Calculated properties

tetragonal VCoB2 (I-4m2, #119); PET-OMat-S (machine-learned potential); formation energy -0.59 eV/atom
Ti2PbC MAX phase, substitutional hafnium on the titanium site (Hf(Ti)), 1 in 16; DFT (PBE) (remark: doubtful: it includes the strain energy of another functional's geometry); substitution energy 0.05 eV